Simulation summary

Ca2Au4AgSn3 in P-4m2 / PBEsol+U / DOS near EF (about ±0.2 eV) 0.445 states/eV per atom
Ag3BiSe4 in I-42m / PET-OMat-S (machine-learned potential) / modulus of rigidity (Hill average) 9.02 GPa / VRH Young's modulus 25.32 GPa / energy per atom referenced to the Pc structure -26.14 meV/atom / νH 0.404 / isotropic aggregate VP 3.047 km/s / transverse elastic wave velocity in the polycrystal 1.222 km/s
Ca2MnI6 in P-31m / rev-vdW-DF2 / K0 15 GPa
In4PbGe3Te4 in Pm / rVV10 / mean atomic volume 34.5 A^3/atom